Simulation summary

[r2SCAN+rVV10] clean Cu(111), etch step CH3F(g) → CH3 (on 3 Cu) + F (on 3 Cu) (CH3F breaking its C-F bond), 0.88 nm² cell (remark: not checked against measurements): intrinsic activation energy (relative to the adsorbed reactant) = 1.27 eV, transition state energy with respect to the separated reactants = 0.99 eV, reverse barrier = 1.93 eV, effective activation energy E_a,eff (largest uphill climb from any state to a later one) = 1.27 eV
[HSE06 on r2SCAN geometries] amorphous phase of InGaZnO₄ (3 K/ps quench), In atom (bonded to 6 O; 3.19 Å from the defect) at interstitial H (charge -1; as a hydroxyl; nearest metals Ga at 2.4 Å, In at 2.5 Å, In at 2.8 Å, In at 3.2 Å and Zn at 3.3 Å) (remark: such values missed their lab check, which had only other elements; a learned potential made the glass; it may ionize in a larger cell; metals trap two of the electrons, and in HSE06 such forms are almost never as stable as charge +1; includes a lasting rearrangement of the glass; the sign means little, as η is near 1): ¹¹⁵In NMR quadrupolar coupling parameter C_Q = -131 MHz
[DFT-LDA] polar orthorhombic (Pca21) HfO₂ with La on 6.25% of the cation sites and Nb on 6.25% of the cation sites, (001) film at 0% biaxial strain, one quasi-random Hf28La2Nb2O64 cell (remark: not checked against measurements): unit-cell dimension a = 5.203 Å, cell parameter b = 5.017 Å, cell length c = 5.034 Å
[HISS] wurtzite GaN (space group P63mc), vacancy of Ga next to a vacancy of N, net spin 0 μB at charge 0 and 1 μB at charge -1 (remark: a lower electronic state was found; such values missed their lab check): reorganization energy in charge state 0, from the optimized geometry of charge state -1 = 2.62 eV, reorganization energy in charge state -1, from the optimized geometry of charge state 0 = 1.36 eV
[DFT-LDA] B-doped tetragonal (P42/nmc) Hf₀.₅Zr₀.₅O₂ with B on 6.25% of cation sites and compensating vacancies on 1.56% of O sites, stress-free, one quasi-random Hf15Zr15B2O63 cell (remark: not checked against measurements; the tetragonal cell is distorted, and is tetragonal only on average): direction-averaged optical permittivity = 5.19
[a collision-limit estimate on ωB97M(2)//PBE0-D3(BJ) with Lindemann falloff] gas-phase reaction Ta((CH3)3CN)(N(CH3)2)3 → Ta(CH3C(CH3)N)(N(CH3)2)3 + CH3 (remark: not checked against measurements): log10 of the upper-bound first-order rate constant (s⁻¹) at 300 °C under 100 Pa of N₂ = -9.3
[r2SCAN+rVV10//rev-vdW-DF2] gaseous Cu2(C11H23N2O)2 in the saturated vapor over solid Cu2(C11H23N2O)2 (C11H23N2O has SMILES CC(C)N=C([N-]C(C)C)OC(C)(C)C), molecular crystal, space group Pbca, 4 formula units per primitive cell (remark: the same calculation in rev-vdW-DF2 missed its lab check on differences between like compounds; melting and decomposition are ignored): vapor mole fraction y_i at P_sat = 1 Torr = 1
[DFT-LDA] Zr-substituted wurtzite AlN (cation-site fraction 6.25%) with compensating cation vacancies (cation-site fraction 2.08%), stress-free, one quasi-random Al44Zr3N48 cell, single domain (remark: not checked against measurements): stress-form piezoelectric constant (e33) = 2.24 C/m2, stress-form piezoelectric constant (e31) = -0.68 C/m2, stress-form piezoelectric constant (e15) = -0.32 C/m2, clamped-film piezoelectric coefficient e31,f = -1.54 C/m2
[r2SCAN+rVV10] a regular Al-O bond near the interface of Al2O3 on Al0.25Ga0.75N(0001), 1.6 Å into the amorphous Al2O3 from interface 1, the Ga face, (0001), of Al0.25Ga0.75N against Al2O3, total charge 0, reaction: among the atoms of Al-O + HF, a step that breaks O-Al, Al-F, O-H and Al-F and forms O-H, O-Al, Al-F and Al-F (remark: one path at one site in one model; a more direct path may be much lower; not checked against measurements): transition-state energy relative to the isolated neutral site and gas-phase HF = 1.21 eV
[r2SCAN on HSE06 geometries] diamond (carbon), Cu_C, charge +1, spin 1, about C3v symmetry, nucleus: C with 4 C at 1.49 to 1.56 Å, 2.57 Å from the atom with the most spin, mean of 6 alike: net unpaired spin inside the atomic Voronoi polyhedron = 0.011 electrons
[PBE0-D3(BJ)//ωB97X-D3(BJ)] gas-phase dissociative electron attachment e⁻ + ZnPh2 → ZnPh + Ph⁻ (remark: not checked against measurements): 0 K thermochemical threshold energy = 2.50 eV
[r2SCAN molecular dynamics] Si(100)-(2×1), with one OH and one H on each dimer, and every OH on the same side of the row, recoil ejection of Si(OH) from the surface, kick along the outward normal to the group Si(OH) as a whole, which has 3 Si-Si bonds to the surface and whose Si lies 2.04 Å below the highest atom, 1.18 nm² cell at 0 K, one trajectory after a recoil of 8.674 eV: maximum restoring force on Si(OH) = 4.62 eV/Å, increase in Si(OH) height at maximum force F_max = 1.14 Å, Si(OH) exit angle relative to the normal as it clears the surface = 43 deg, lateral center-of-mass kinetic energy of Si(OH) upon detachment from the surface = 0.53 eV, rovibrational kinetic energy of Si(OH) as it clears the surface = 0.13 eV, instantaneous kinetic energy of the substrate atoms as the Si(OH) breaks clear = 0.55 eV
[RPBE] a single Cu adatom on two layers of pseudomorphic Pd on Mo(110) (remark: the same calculation in r2SCAN+rVV10 missed its lab check on metal adatoms; the adatom is partly embedded, or the surface buckles under it; probably depends on the cell's size; the added element's arrangement is assumed): adatom adsorption energy, E_ads = E(slab+atom) − E(slab) − E(atom) = -2.647 eV
[scalar-relativistic Hartree-Fock] an isolated pair of neutral He and Be atoms, lowest electronic state found, head-on collision, by centre-of-mass energy (remark: not checked against measurements): turning-point distance for a collision energy of 1000 eV = 0.0790 Å
[transition-state theory on ωB97M(2)//PBE0-D3(BJ)] gas-phase reaction GaH2(OiPr) → GaH2(OH) + propene (remark: not checked against measurements): log10 of the first-order rate coefficient at the high-pressure limit, in s⁻¹, at 200 °C = -14.9, log10 of the first-order rate coefficient at the high-pressure limit, in s⁻¹, at 300 °C = -9.9, log10 of the first-order rate coefficient at the high-pressure limit, in s⁻¹, at 400 °C = -6.3
[HSE] 4H-SiC (space group P63mc), N on C's site next to interstitial O, in its lowest form at each charge (remark: not checked against measurements): formation energy change ΔE_form at the VBM for defect charge +1 and a -1.5% hydrostatic change in cell volume = 150 meV, formation energy change ΔE_form at the VBM for defect charge +1 and a +1.5% hydrostatic change in cell volume = -145 meV, change in defect formation energy at -2% biaxial strain in the (001) plane for charge state +1, with the Fermi level at the VBM = 663 meV, change in defect formation energy at +2% biaxial strain in the (001) plane for charge state +1, with the Fermi level at the VBM = -486 meV, strain-induced shift in formation energy for the lowest-energy defect orientation, uniaxial stress along [100], -1% strain, q = +1, E_F = E_VBM = 38 meV, strain-induced shift in formation energy for the lowest-energy defect orientation, uniaxial stress along [100], +1% strain, q = +1, E_F = E_VBM = -150 meV
[r2SCAN+rVV10] Ca-doped tetragonal (P42/nmc) HfO₂ with Ca on 3.12% of cation sites and compensating vacancies on 1.56% of O sites, clamped to the polar phase's (111) plane at -2% biaxial strain, in its own lowest orientation, one quasi-random Hf31CaO63 cell (remark: not checked against measurements; the tetragonal cell is distorted, and is tetragonal only on average): direction-averaged optical permittivity = 4.58
[r²SCAN] barium-doped ZrO₂, monoclinic P21/c polymorph, 6.25% cation-site substitution, 3.12% of O sites vacant as compensation, clamped to the polar phase's (111) plane at -2% biaxial strain, in its own lowest orientation, one quasi-random Zr30Ba2O62 cell (remark: not checked against measurements): direction-averaged clamped-strain static permittivity = 21.8, out-of-plane static dielectric constant at constant strain, long axis about 55° and twofold axis about 55° off the film normal, the normal lying in its acute angle = 21.8, direction-averaged optical permittivity = 4.80, lowest principal clamped static permittivity ε^S = 17.2, intermediate principal static κ at fixed strain = 22.4, ε_max^S (static, largest principal value) = 25.7
[optB88-vdW//r2SCAN+rVV10] amorphous Al2O3 with 7.2 OH per nm², reaction [C6H13S]* + MoO2Cl2 → Cl* + [C6H13S]MoO2Cl at a full inhibitor layer of hexanethiol (bound by HexSH + OH* → C6H13S* + H2O; 4.5 per nm²), less one molecule per cell,, 1.11 nm² cell (remark: not checked against measurements; from a constrained structure, not a true saddle; one patch of a glass that a learned potential made; the products lie above the transition state; the slab has a lower form; the top may be a constrained point on the way into the layer): E_TS relative to the separated reactants = -0.01 eV
[r²SCAN] In-Ga-Zn oxide (amorphous, 1:1:2 metal atomic ratio), Ga atom (neighbours O at 1.79, 1.84, 1.92 and 1.95 Å; nearest metal Zn at 2.73 Å; 2.45 Å from the defect) at interstitial H (charge +1; as a hydroxyl; nearest metals Ga at 2.5 Å, Zn at 2.6 Å, Zn at 2.6 Å, Ga at 2.7 Å and In at 2.7 Å) (remark: not checked against measurements; a learned potential made the glass; without the cell's charged background, about 0.2 eV higher per unit of positive charge; with the core hole its sign may differ): initial-state Ga 1s core-level binding energy shift relative to the Ga average in the defect-free film = 0.09 eV, initial-state chemical shift of the Ga 1s XPS binding energy from the same atom's defect-free value = 0.53 eV
[B2GP-PLYP-D3(BJ)//ωB97X-D3(BJ)] dissociative electron capture by gaseous NHBr to give NH⁻ and atomic bromine (remark: not checked against measurements): 0 K thermochemical threshold energy = 1.79 eV
[PBEsol on rescaled r2SCAN geometries] single H atom inserted into amorphous Ta₂N, mean over cells, without zero-point energy (remark: not checked against measurements; for H in metallic glasses such barriers are mostly above the measured ones; a learned potential made the glass): E_a for permeation from H₂(g) per atom = 0.09 eV, diffusion activation energy E_D = 0.79 eV
[r²SCAN] In-Ga-O in the amorphous phase (In:Ga at. ratio 3:1), Ga atom (bonded to 4 O; 3.79 Å from the defect) at an O vacancy holding one H (charge +1; as H on metal; the missing O was bonded to 3 In and 1 Ga; nearest metals In at 2.1 Å, In at 2.4 Å, In at 2.5 Å, Ga at 3.2 Å and Ga at 3.4 Å) (remark: not checked against measurements; a learned potential made the glass; includes a lasting rearrangement of the glass; without the cell's charged background, about 0.2 eV higher per unit of positive charge; with the core hole its sign may differ): initial-state Ga 1s core-level binding energy shift relative to the Ga average in the defect-free film = -0.39 eV, initial-state chemical shift of the Ga 1s XPS binding energy from the same atom's defect-free value = -0.18 eV
[r2SCAN + Boltzmann transport] AlB2-type TaB2 (space group P6/mmm) (remark: this method missed its lab check): λ_a at 295 K, electron mean free path from (ρλ)_a/ρ_ph,a = 5.04 nm, electron mean free path in the c direction at 295 K, as the ρλ product over the electron-phonon resistivity = 4.91 nm, current-weighted electron mean free path along the a axis at 295 K = 5.77 nm, current-weighted electron mean free path along the c axis at 295 K = 5.67 nm
[scalar-relativistic PBE0] Co + Sb system (two neutral atoms in free space), lowest electronic state found, head-on collision, by centre-of-mass energy (remark: not checked against measurements): turning-point distance for a collision energy of 1000 eV = 0.619 Å, turning-point distance for a collision energy of 3000 eV = 0.4458 Å
[r²SCAN] rocksalt magnesium oxide, Ge_Mg, charge +2 (remark: such values missed their lab check, which had only other elements; the frozen core may make Mg's shifts 10 to 20% too large): initial-state Mg 2p core-level binding-energy shift relative to the perfect crystal, averaged over 9 atoms 3.0 Å from the defect center = 0.81 eV, initial-state Mg 2p core-level binding-energy shift relative to the perfect crystal, averaged over 2 atoms 4.3 Å from the defect center = 0.83 eV
[PBEsol ΔSCF on r2SCAN+rVV10 geometries] bare TiN (100) substrate, C atom (bonded to 2 H and 2 C; 3.2 Å above the adsorbate-free surface's top heavy atom) of intact adsorbed butanal, coverage 0.86 per nm² (remark: its lab check passed, but had no case like this; the hole is probably overscreened in this small cell): C 1s BE (vs. E_F, one-point calibration to experiment) = 285.12 eV
[r2SCAN on r2SCAN+rVV10 geometries] clean NiSi(010) surface (indexed in Pnma with b as the shortest axis), intact adsorbed AlH3(NMe3), coverage 0.89 per nm² (remark: the thin slab distorts; the surface is metastable, as it has a lower form; at best metastable, as a reacted form is lower): adsorbate-modified work function = 2.66 eV
[CCSD(T)-corrected RPA+rSE//r2SCAN+rVV10] AlMe3 adsorbed on a free monolayer of h-BN, coverage 0.74 per nm², intact (remark: not checked against measurements; counts from the monomer, though the vapour can be largely dimers): adsorption energy, defined as E(adsorbate/surface) − E(surface) − E(free adsorbate) = -0.51 eV
[RPBE//rev-vdW-DF2] the reaction MoO2Cl* → MoOCl* + O* on Si-terminated Mo5Si3(110) (remark: the saddle has no imaginary mode on a rigid slab): forward activation barrier from the adsorbed reactant = 0.12 eV
[r2SCAN+rVV10] model of the native oxide film on cobalt, wurtzite CoO(0001) with bridging OH at a surface density of 5.7 nm⁻², reaction aniline → NHPh* + H* (by N-H scission), 1.40 nm² cell: H–O separation at the saddle point for the bond that forms = 1.00 Å, N–Co separation at the saddle point for the bond that forms = 1.98 Å, d_TS(N–H) of the bond cleaved in the reaction = 2.00 Å, lower limit on the imaginary-mode wavenumber at the TS = 296 cm⁻¹
[r2SCAN+rVV10] layered hexagonal (held flat) Al0.67Sc0.33N with Ga on 16.7% of the cation sites, clamped to the wurtzite phase's (0001) plane at +1% biaxial strain, one quasi-random Al24Sc16Ga8N48 cell: V per cation = 21.35 Å3, ratio of lattice constants c/a = 1.369, average in-plane normal stress, (σ_1 + σ_2)/2, tension positive = -18.4 GPa